Relaxed structures from a DFT study of these cases:
- an O vacancy with added H near the interface of amorphous HfO2 on amorphous InGaZnO4
- an O vacancy near the interface of amorphous HfO2 on amorphous InGaZnO4

They can include metastable forms and reference structures, such as a clean host or a free molecule. Learned potentials proposed many of the starting structures, and made any amorphous part.

A periodic cell (Ga20HHf40In20O159Zn20, charge +3), relaxed in r2SCAN:
260
Lattice="11 0 0 0 11 0 0 0 26.3517" pbc="T T T"
O 7.859 1.045 0.021
O 6.01 8.485 0.139
In 1.677 9.375 0.24
O 4.391 5.744 0.443
O 5.091 0.189 0.459
Ga 0.893 4.412 0.728
O 3.386 8.327 0.691
In 9.487 2.218 0.788
O 10.392 5.676 0.907
Zn 5.167 2.103 0.969
O 0.163 8.043 1.196
O 7.705 9.793 1.518
Zn 6.97 7.657 1.642
O 7.154 5.548 1.72
In 4.739 9.673 1.794
Zn 7.252 0.676 1.886
In 1.921 1.081 1.884
In 9.734 9.62 1.901
O 1.811 5.47 2.041
O 0.795 10.344 1.973
O 0.883 2.957 2.084
In 3.638 6.666 2.148
O 6.629 2.578 2.216
Ga 8.985 5.61 2.166
O 3.658 2.201 2.267
O 8.741 7.499 2.463
O 9.251 0.996 2.624
O 9.227 3.785 2.635
Ga 0.662 6.893 2.57
Zn 2.872 3.86 2.809
Zn 6.091 4.308 2.84
O 5.286 7.87 2.802
O 3.228 10.53 3.064
O 5.887 0.043 3.161
O 2.035 7.883 3.277
O 4.411 4.958 3.447
Zn 8.058 2.528 3.652
O 10.453 6.04 3.724
Ga 1.643 9.678 3.75
Zn 4.338 1.066 3.787
In 0.012 3.986 3.77
O 10.345 9.399 4.045
O 1.214 0.668 4.23
In 10.156 0.498 4.571
In 9.066 7.682 4.594
Ga 6.837 10.587 4.626
O 1.929 3.924 4.667
In 5.741 7.471 4.762
O 7.298 8.878 4.819
O 6.816 3.401 4.902
O 7.417 6.242 5.018
O 8.118 0.842 5.155
O 4.018 2.386 5.346
O 10.405 2.695 5.298
O 3.8 6.717 5.253
In 1.967 2.005 5.569
In 3.788 4.639 5.557
O 1.809 9.294 5.69
O 5.439 0.114 5.779
Ga 7.222 4.751 6.046
Zn 5.804 2.097 6.059
Ga 3.029 8.063 6.188
O 9.914 7.558 6.525
O 4.938 8.443 6.697
Zn 0.049 9.155 6.665
O 10.223 10.962 6.751
O 5.583 4.96 6.957
Ga 8.408 0.752 7.06
Ga 10.545 3.24 7.052
Ga 5.718 10.066 7.215
O 8.534 4.655 7.348
O 1.137 2.094 7.483
O 0.101 4.918 7.513
O 7.628 10.102 7.483
O 6.885 1.884 7.613
O 3.092 4.414 7.616
Ga 9.651 6.151 7.643
Zn 5.676 6.882 7.683
O 2.405 7.408 7.834
O 9.483 2.082 8.044
H 3.252 7.261 8.299
Zn 1.681 5.591 8.375
In 0.082 0.64 8.74
Zn 2.371 2.916 8.735
Ga 4.763 4.369 8.717
O 7.307 7.131 8.651
O 0.429 9.395 8.692
In 7.918 3.211 8.988
O 5.458 10.271 8.985
O 4.251 2.595 9.188
O 4.588 6.244 9.204
In 7.392 9.106 9.298
Zn 5.603 1.188 9.383
O 10.115 6.665 9.398
O 6.32 4.351 9.876
Ga 1.974 9.421 9.859
Ga 10.518 8.381 10.001
O 1.885 0.22 10.07
O 3.576 8.632 10.1
O 7.223 1.7 10.341
O 2.118 5.67 10.285
O 1.541 2.829 10.489
O 10.194 0.899 10.581
In 6.465 6.418 10.563
Ga 3.437 6.854 10.635
O 9.021 9.229 10.619
O 8.988 3.872 10.669
Ga 9.641 5.582 10.854
O 1.054 8.272 11.034
O 6.334 8.623 11.03
Ga 4.823 9.729 11.096
O 4.878 0.56 11.204
In 3.239 1.744 11.254
In 8.419 0.435 11.482
Ga 1.721 4.329 11.589
O 8.25 6.452 11.647
Zn 6.758 3.092 11.726
Zn 0.649 0.399 11.829
O 3.542 3.787 11.946
O 10.985 5.02 11.93
O 4.733 6.532 11.917
In 9.772 3.111 12.521
In 8.65 8.421 12.741
O 10.862 9.801 12.716
O 4.169 9.283 12.771
O 7.931 2.01 12.94
Ga 4.513 4.976 12.87
O 2.387 0.832 13.01
Ga 0.919 8.276 13.016
O 6.245 4.352 13.102
O 7.921 10.389 13.165
O 10.754 1.513 13.297
O 1.979 6.664 13.347
O 10.36 7.287 13.353
O 1.322 3.802 13.499
Zn 5.516 8.165 13.477
Zn 7.745 5.694 13.705
O 7.2 7.521 13.858
O 9.393 4.532 13.999
Hf 0.265 5.574 14.111
Zn 3.241 10.264 14.093
Zn 10.25 10.72 14.199
Hf 1.514 2.041 14.452
O 4.246 5.416 14.648
Hf 7.435 0.914 14.732
O 1.796 8.811 14.68
O 5.7 2.208 15.135
Hf 2.972 7.082 15.193
O 4.696 8.13 15.302
O 0.694 0.283 15.54
Hf 5.643 4.183 15.455
O 7.323 5.148 15.647
O 8.957 10.869 15.582
O 8.515 2.35 15.749
O 2.972 2.574 15.777
O 1.674 5.579 15.784
O 6.065 10.774 15.756
O 0.213 2.793 15.864
O 10.232 5.975 15.875
O 3.31 10.715 15.954
Hf 9.159 4.275 16.201
Hf 4.537 1.184 16.543
Hf 10.087 1.207 16.665
Hf 1.301 9.683 16.72
Hf 5.826 8.97 16.762
O 7.522 8.027 16.928
O 2.389 7.809 17.067
O 10.795 8.23 17.125
Hf 1.784 3.336 17.413
O 5.367 4.298 17.369
Hf 0.599 6.374 17.415
O 10.867 4.288 17.631
O 5.079 7.383 17.927
O 10.485 10.582 17.865
O 5.863 1.465 18.042
O 8.291 4.634 17.973
Hf 9.04 8.76 18.135
O 3.462 2.26 18.237
Hf 6.745 6.101 18.197
O 9.32 1.984 18.349
O 2.287 10.235 18.312
O 1.015 1.899 18.502
O 2.101 5.121 18.516
O 5.085 9.925 18.473
O 7.957 10.393 18.602
Hf 3.551 8.478 19.001
Hf 5.196 3.197 19.157
O 8.117 7.192 19.208
Hf 9.823 3.807 19.321
O 10.597 6.095 19.3
Hf 6.303 0.246 19.74
Hf 9.645 0.42 19.672
Hf 2.537 0.825 19.651
O 5.845 5.281 19.74
O 1.674 7.756 19.657
O 9.981 8.877 19.99
O 6.827 2.495 20.163
Hf 1.4 5.748 20.347
O 4.537 1.27 20.352
O 0.504 0.167 20.598
O 8.641 4.804 20.568
O 2.977 9.918 20.596
O 0.448 4.009 20.699
O 4.267 7.599 20.66
O 9.674 2.22 20.795
O 4.134 3.831 20.78
Hf 9.276 6.732 20.903
O 8.09 0.185 20.951
Hf 0.809 9.109 21.016
O 2.251 1.989 21.346
O 5.97 9.917 21.434
Hf 4.681 5.716 21.586
Hf 7.524 3.537 21.721
O 0.186 7.015 21.736
Hf 0.375 2.241 21.874
O 7.892 7.83 21.859
O 2.556 5.925 21.975
Hf 4.172 9.228 22.238
Hf 4.098 2.331 22.296
O 6.518 5.198 22.307
Hf 7.876 9.78 22.39
O 2.075 8.687 22.598
O 10.065 9.551 22.569
O 4.014 0.234 22.821
O 6.131 2.412 22.859
O 8.986 5.685 22.888
O 5.078 7.395 23.098
O 4.147 4.291 23.203
O 8.66 2.939 23.294
Hf 1.547 6.953 23.427
O 0.613 0.832 23.465
O 0.38 3.409 23.53
Hf 7.261 6.721 23.55
O 8.499 0.11 24.009
O 7.235 8.748 24.124
O 3.227 2.129 24.291
Hf 9.688 4.45 24.348
Hf 10.392 10.429 24.343
O 3.939 9.282 24.509
O 6.104 0.298 24.565
Hf 7.244 2.023 24.566
O 0.12 6.033 24.617
O 2.97 6.352 24.709
Hf 4.105 0.255 24.847
O 5.905 5.865 24.9
O 0.622 8.65 24.901
Hf 1.196 2.099 25.003
Hf 4.005 4.386 25.158
O 8.507 6.361 25.291
Hf 4.591 7.454 25.288
O 5.572 3.094 25.689
O 8.261 3.601 25.681
Hf 7.301 10.012 25.75
O 10.781 0.845 25.939
Hf 10.176 7.303 25.858
O 9.314 9.259 25.878
O 10.779 3.404 25.961
O 2.361 0.411 26.146
O 2.288 3.714 26.056
Zn 6.881 4.878 26.259

A periodic cell (Ga20HHf40In20O159Zn20, charge +1), relaxed in r2SCAN:
260
Lattice="11 0 0 0 11 0 0 0 26.3517" pbc="T T T"
O 7.924 1.092 0.061
O 6.046 8.425 0.135
In 1.72 9.33 0.24
O 4.406 5.698 0.402
O 5.208 0.126 0.469
Ga 0.833 4.343 0.684
O 3.43 8.277 0.672
O 10.333 5.585 0.814
In 9.63 2.093 0.918
Zn 5.236 2.068 0.998
O 0.198 7.948 1.195
O 7.654 9.809 1.54
Zn 6.94 7.501 1.608
O 7.154 5.435 1.728
In 4.83 9.608 1.807
In 1.917 1.029 1.928
O 0.723 2.799 1.945
O 1.795 5.376 1.944
In 9.699 9.53 1.906
O 0.799 10.265 1.932
Zn 7.282 0.648 2.016
Ga 8.996 5.522 2.146
In 3.658 6.563 2.13
O 3.637 2.202 2.17
O 6.601 2.444 2.382
O 8.712 7.437 2.384
O 9.226 3.682 2.588
Ga 0.688 6.787 2.561
O 9.294 0.864 2.682
O 5.295 7.79 2.804
Zn 2.918 3.829 2.866
O 3.262 10.483 2.927
Zn 6.177 4.221 2.985
O 2.098 7.752 3.226
O 5.85 10.935 3.337
O 4.466 4.918 3.418
O 10.412 5.943 3.638
Ga 1.7 9.588 3.608
Zn 4.309 1.11 3.707
In 0.05 3.841 3.738
Zn 8.216 2.457 3.821
O 10.292 9.268 3.958
O 1.325 0.581 4.208
O 1.895 4.075 4.518
In 10.271 0.353 4.615
In 9.053 7.589 4.56
Ga 6.887 10.463 4.737
In 5.701 7.369 4.771
O 7.386 6.123 4.911
O 7.288 8.745 4.944
O 6.905 3.351 4.978
O 8.243 0.682 5.218
O 10.208 2.615 5.166
O 3.917 2.224 5.289
O 3.875 6.477 5.395
O 1.944 9.217 5.461
In 3.604 4.392 5.621
Zn 5.651 2.2 5.998
Ga 7.148 4.77 6.115
Ga 2.897 7.807 6.133
O 5.965 0.164 6.178
In 2.111 0.486 6.192
O 9.889 7.471 6.496
O 10.982 10.719 6.546
O 4.647 8.544 6.568
Zn 0.347 8.763 6.803
Ga 10.711 3.024 6.888
Ga 4.461 10.399 6.932
Ga 7.853 0.941 7.044
O 5.495 4.89 6.986
O 0.095 4.721 7.479
O 8.384 4.81 7.471
O 1.783 7.4 7.506
O 1.066 1.892 7.572
Ga 9.772 6.029 7.577
Zn 5.358 6.964 7.592
O 9.298 2.106 7.746
O 6.586 2.155 7.703
O 3.023 4.273 7.702
O 8.438 10.602 8.142
Zn 1.713 5.631 8.251
In 10.493 0.41 8.497
O 7.035 7.269 8.519
O 5.39 10.284 8.622
Ga 4.698 4.33 8.74
Zn 2.213 2.778 8.836
O 0.448 9.467 8.861
In 7.938 3.303 8.956
In 7.41 9.168 9.116
H 4.758 9.707 9.11
O 4.501 6.225 9.156
Zn 5.558 1.232 9.36
O 4.144 2.591 9.371
O 10.095 6.643 9.358
O 6.281 4.396 9.909
Ga 10.586 8.314 10.048
Ga 1.978 9.55 9.997
O 3.648 8.767 10.059
O 2.069 5.658 10.228
O 7.18 1.786 10.291
O 2.102 0.279 10.36
O 10.075 0.969 10.444
In 6.386 6.508 10.437
Ga 3.345 6.92 10.473
O 9.044 9.118 10.623
O 1.492 2.79 10.681
O 8.969 3.892 10.679
Ga 9.597 5.612 10.826
O 6.356 8.762 10.909
O 1.183 8.187 11.038
O 4.968 0.489 11.159
In 8.333 0.466 11.383
In 3.36 1.799 11.363
Ga 4.833 9.703 11.364
Zn 0.628 0.688 11.58
Ga 1.706 4.386 11.589
O 8.159 6.445 11.594
Zn 6.788 3.224 11.659
O 4.665 6.652 11.811
O 10.95 5.109 11.937
O 3.529 3.881 11.991
In 9.781 3.168 12.514
In 8.553 8.438 12.63
O 0.136 9.992 12.592
Ga 4.515 5.123 12.813
O 7.953 2.059 12.89
Ga 0.955 8.383 13
O 4.144 9.256 12.961
O 6.213 4.413 13.095
O 7.855 10.422 13.074
O 10.896 1.617 13.205
O 2.718 1.042 13.252
O 10.34 7.449 13.32
O 1.95 6.773 13.396
O 1.319 3.955 13.543
Zn 7.722 5.703 13.657
Zn 5.508 8.159 13.669
O 7.204 7.533 13.855
O 9.383 4.592 13.991
Hf 0.236 5.699 14.094
Zn 10.406 10.801 14.077
Zn 3.218 10.379 14.212
Hf 1.57 2.185 14.444
O 4.266 5.555 14.611
Hf 7.453 0.947 14.662
O 1.797 8.899 14.746
O 5.719 2.261 15.107
Hf 2.952 7.161 15.227
Hf 5.608 4.239 15.417
O 4.693 8.195 15.44
O 9.043 10.924 15.404
O 0.758 0.357 15.535
O 7.305 5.164 15.626
O 8.524 2.378 15.704
O 3.002 2.695 15.828
O 1.661 5.667 15.789
O 6.122 10.825 15.764
O 0.22 2.833 15.893
O 10.213 6.027 15.876
O 3.377 10.762 16.092
Hf 9.154 4.311 16.183
Hf 10.09 1.233 16.594
Hf 4.57 1.275 16.556
Hf 1.286 9.739 16.752
O 7.506 8.042 16.946
Hf 5.843 9.066 16.851
O 2.375 7.855 17.117
O 10.786 8.264 17.137
O 5.36 4.316 17.349
Hf 0.592 6.415 17.424
Hf 1.787 3.372 17.459
O 10.872 4.341 17.632
O 10.485 10.623 17.811
O 8.285 4.66 17.948
O 5.089 7.441 17.986
O 5.885 1.5 18.063
Hf 6.734 6.138 18.186
Hf 9.035 8.765 18.153
O 9.329 2.001 18.297
O 3.479 2.286 18.267
O 2.249 10.259 18.371
O 2.102 5.161 18.531
O 1.028 1.962 18.582
O 5.088 9.967 18.561
O 7.942 10.405 18.568
Hf 3.534 8.516 19.039
Hf 5.22 3.236 19.17
O 8.111 7.211 19.225
Hf 9.823 3.803 19.296
O 10.587 6.146 19.303
Hf 9.669 0.435 19.641
Hf 2.556 0.855 19.683
O 5.83 5.311 19.723
O 1.668 7.788 19.7
Hf 6.319 0.278 19.777
O 9.986 8.965 19.973
O 6.844 2.531 20.19
O 4.56 1.294 20.383
Hf 1.385 5.78 20.363
O 8.624 4.801 20.52
O 0.511 0.193 20.605
O 2.989 9.951 20.635
O 9.695 2.224 20.747
O 0.426 4.043 20.7
O 4.26 7.625 20.684
O 4.146 3.846 20.785
O 8.122 0.184 20.936
Hf 9.265 6.7 20.915
Hf 0.793 9.145 21.053
O 2.263 2.01 21.379
O 5.994 9.942 21.464
Hf 4.677 5.734 21.592
O 0.165 7.026 21.747
Hf 7.556 3.566 21.755
Hf 0.372 2.257 21.878
O 7.929 7.844 21.876
O 2.55 5.935 21.977
Hf 4.127 2.347 22.315
O 6.514 5.221 22.288
Hf 4.184 9.243 22.266
Hf 7.902 9.791 22.407
O 2.081 8.696 22.616
O 10.096 9.551 22.574
O 4.038 0.25 22.846
O 8.954 5.619 22.846
O 6.169 2.449 22.887
O 5.087 7.402 23.098
O 8.753 2.872 23.247
O 4.152 4.3 23.2
Hf 1.541 6.957 23.441
O 0.606 0.822 23.453
O 0.429 3.411 23.52
Hf 7.262 6.735 23.566
O 8.533 0.112 24.029
O 7.241 8.78 24.129
O 3.263 2.139 24.306
Hf 9.686 4.436 24.345
Hf 10.412 10.412 24.377
O 3.982 9.29 24.512
O 6.143 0.327 24.577
Hf 7.331 2.021 24.573
O 0.11 6.022 24.593
O 2.965 6.349 24.701
Hf 4.146 0.263 24.875
O 5.914 5.868 24.885
O 0.629 8.629 24.906
Hf 1.21 2.062 24.994
Hf 3.976 4.348 25.157
O 8.512 6.424 25.234
Hf 4.597 7.434 25.289
O 8.175 3.69 25.538
O 5.551 3.085 25.73
Hf 7.291 10.035 25.793
O 10.852 0.762 25.947
O 10.71 3.309 25.903
Hf 10.181 7.283 25.865
O 9.32 9.258 25.925
O 2.23 3.71 25.992
O 2.414 0.379 26.142
Zn 6.767 4.811 26.285

A periodic cell (Ga20HHf40In20O159Zn20, charge +1), relaxed in r2SCAN:
260
Lattice="11 0 0 0 11 0 0 0 26.3517" pbc="T T T"
O 7.928 1.087 0.057
O 6.039 8.44 0.143
In 1.7 9.343 0.276
O 4.401 5.707 0.418
O 5.182 0.153 0.485
Ga 0.843 4.348 0.699
O 3.421 8.296 0.673
O 10.334 5.589 0.806
In 9.618 2.119 0.901
Zn 5.197 2.093 1.008
O 0.167 7.966 1.215
O 7.645 9.827 1.543
Zn 6.894 7.479 1.609
O 7.136 5.437 1.723
In 4.83 9.626 1.817
In 9.68 9.547 1.932
Zn 7.254 0.676 1.988
In 1.908 1.04 1.955
O 0.715 2.813 1.964
O 1.779 5.398 1.964
O 0.782 10.274 1.978
Ga 8.982 5.524 2.12
In 3.623 6.592 2.12
O 3.623 2.223 2.21
O 6.591 2.496 2.345
O 8.682 7.447 2.352
O 9.209 3.69 2.578
Ga 0.664 6.808 2.582
O 9.282 0.894 2.657
O 5.261 7.8 2.813
Zn 2.91 3.854 2.907
Zn 6.136 4.262 3.005
O 3.267 10.476 2.97
O 2.073 7.789 3.22
O 5.846 10.98 3.312
O 4.437 4.989 3.482
O 10.367 5.957 3.621
Zn 4.287 1.111 3.744
In 0.017 3.873 3.742
Ga 1.709 9.605 3.658
Zn 8.146 2.479 3.776
O 10.177 9.311 4.029
O 1.34 0.57 4.221
O 1.858 4.088 4.533
In 8.914 7.584 4.506
In 10.253 0.462 4.564
Ga 6.852 10.48 4.734
In 5.557 7.37 4.8
O 6.838 3.367 4.936
O 7.266 6.133 4.88
O 7.179 8.745 4.947
O 8.209 0.72 5.192
O 10.199 2.668 5.194
O 3.857 2.249 5.316
O 3.694 6.525 5.495
O 1.77 9.138 5.543
In 3.545 4.427 5.658
Zn 5.617 2.205 5.98
O 5.899 0.208 6.127
Ga 7.095 4.769 6.087
In 2.135 0.568 6.228
Ga 2.836 7.891 6.324
O 9.852 7.404 6.382
Zn 10.984 8.956 6.512
O 10.954 10.912 6.491
O 4.616 8.573 6.584
Ga 10.719 3.064 6.918
Ga 7.855 0.974 7.027
O 5.458 4.93 6.968
Ga 4.481 10.421 7.054
O 8.356 4.759 7.408
O 0.093 4.793 7.483
Ga 9.684 6.021 7.532
O 1.091 1.976 7.616
Zn 5.341 7.019 7.627
O 6.593 2.203 7.67
O 3.007 4.317 7.737
O 9.313 2.132 7.784
O 2.017 7.564 7.955
O 8.42 10.626 8.113
Zn 1.683 5.635 8.33
In 10.5 0.397 8.494
O 7.04 7.342 8.484
O 10.996 9.266 8.559
O 5.383 10.368 8.641
Ga 4.749 4.368 8.726
Zn 2.294 2.78 8.868
In 7.918 3.277 8.966
In 7.148 9.317 9.042
O 4.542 6.206 9.189
Zn 5.486 1.2 9.28
O 9.839 6.57 9.319
O 4.195 2.699 9.436
Ga 1.744 8.913 9.371
O 1.817 10.81 9.68
H 2.753 0.046 9.867
O 6.351 4.441 9.901
Ga 10.178 8.315 9.896
O 3.35 8.535 10.239
O 7.046 1.73 10.348
O 2.079 5.518 10.28
O 10.121 0.946 10.449
In 6.437 6.573 10.413
Ga 3.395 6.733 10.564
O 8.829 9.243 10.671
O 4.339 0.35 10.775
O 1.643 2.586 10.799
O 8.907 3.827 10.755
Ga 9.552 5.557 10.843
O 0.768 8.059 10.787
O 6.218 8.754 10.87
Ga 4.599 9.591 11.153
In 8.346 0.446 11.348
Zn 0.782 0.716 11.435
In 3.605 2.026 11.571
O 8.169 6.461 11.636
Zn 6.893 3.285 11.658
Ga 1.677 4.31 11.664
O 4.752 6.642 11.848
O 10.929 5.062 11.925
O 3.549 4.007 12.079
In 9.797 3.139 12.605
O 0.615 10.1 12.576
Ga 0.964 8.321 12.681
In 8.496 8.45 12.666
O 7.991 2.037 12.886
Ga 4.61 5.189 12.908
O 4.213 9.383 12.924
O 6.264 4.391 13.143
O 7.788 10.428 13.06
O 10.996 1.609 13.174
O 2.855 1.146 13.319
O 1.967 6.844 13.289
O 10.35 7.551 13.306
O 1.312 3.995 13.577
Zn 5.558 8.326 13.635
Zn 7.725 5.72 13.723
O 7.183 7.541 13.907
O 9.406 4.622 14.014
Zn 10.628 10.764 14.011
Hf 0.229 5.78 14.096
Zn 3.19 10.381 14.192
Hf 1.602 2.207 14.478
Hf 7.505 0.907 14.645
O 4.296 5.565 14.682
O 1.845 8.917 14.827
O 5.744 2.249 15.101
Hf 2.98 7.25 15.213
O 9.178 10.916 15.265
O 4.739 8.233 15.43
Hf 5.633 4.222 15.455
O 0.846 0.389 15.551
O 8.559 2.353 15.693
O 7.334 5.148 15.67
O 1.652 5.767 15.716
O 6.207 10.817 15.793
O 3.03 2.728 15.861
O 0.231 2.837 15.909
O 10.216 6.036 15.888
O 3.44 10.775 16.089
Hf 9.204 4.288 16.204
Hf 10.126 1.206 16.559
Hf 4.616 1.273 16.562
Hf 1.346 9.731 16.756
O 7.56 8.025 16.947
Hf 5.897 9.052 16.858
O 2.445 7.841 17.15
O 10.841 8.258 17.155
O 5.398 4.284 17.382
Hf 0.638 6.416 17.421
Hf 1.825 3.351 17.502
O 10.921 4.348 17.638
O 10.522 10.615 17.792
O 8.333 4.637 17.964
O 5.142 7.423 17.987
O 5.922 1.481 18.082
Hf 6.771 6.117 18.194
Hf 9.079 8.745 18.159
O 9.382 1.994 18.274
O 3.515 2.265 18.285
O 2.312 10.254 18.377
O 2.142 5.161 18.527
O 1.064 1.957 18.628
O 5.139 9.941 18.579
O 7.988 10.391 18.556
Hf 3.579 8.504 19.041
Hf 5.255 3.216 19.195
O 8.142 7.197 19.234
Hf 9.861 3.79 19.299
O 10.621 6.147 19.308
Hf 9.711 0.429 19.625
Hf 2.599 0.838 19.701
O 5.871 5.293 19.739
O 1.704 7.785 19.71
Hf 6.356 0.261 19.781
O 10.021 8.96 19.979
O 6.884 2.521 20.206
O 4.599 1.286 20.401
Hf 1.414 5.781 20.365
O 8.665 4.787 20.531
O 0.546 0.177 20.608
O 3.024 9.939 20.648
O 9.734 2.208 20.739
O 0.464 4.038 20.704
O 4.295 7.61 20.691
O 4.168 3.839 20.797
O 8.162 0.164 20.923
Hf 9.291 6.69 20.923
Hf 0.824 9.138 21.059
O 2.293 1.998 21.394
O 6.023 9.938 21.478
Hf 4.696 5.727 21.601
Hf 7.577 3.575 21.765
O 0.19 7.019 21.753
Hf 0.402 2.252 21.881
O 7.954 7.836 21.883
O 2.57 5.933 21.986
Hf 4.148 2.341 22.332
O 6.53 5.22 22.305
Hf 4.21 9.244 22.278
Hf 7.932 9.785 22.406
O 2.102 8.693 22.629
O 10.118 9.545 22.586
O 4.059 0.249 22.86
O 6.189 2.447 22.895
O 8.968 5.614 22.853
O 5.102 7.399 23.111
O 8.772 2.873 23.25
O 4.167 4.295 23.213
Hf 1.556 6.956 23.446
O 0.624 0.822 23.462
O 0.446 3.411 23.523
Hf 7.274 6.736 23.575
O 8.543 0.117 24.025
O 7.256 8.78 24.131
O 3.272 2.134 24.321
Hf 9.706 4.436 24.348
Hf 10.425 10.415 24.383
O 3.997 9.29 24.516
O 6.147 0.326 24.594
Hf 7.347 2.009 24.57
O 0.12 6.03 24.598
O 2.975 6.344 24.709
Hf 4.149 0.259 24.893
O 5.924 5.873 24.904
O 0.638 8.637 24.925
Hf 1.222 2.064 25.005
Hf 3.982 4.356 25.169
O 8.52 6.424 25.238
Hf 4.602 7.437 25.295
O 8.201 3.673 25.553
O 5.555 3.096 25.739
Hf 7.304 10.031 25.796
O 10.732 3.318 25.906
Hf 10.183 7.292 25.868
O 9.323 9.266 25.926
O 10.854 0.77 25.953
O 2.244 3.71 26.014
O 2.412 0.382 26.168
Zn 6.774 4.784 26.285
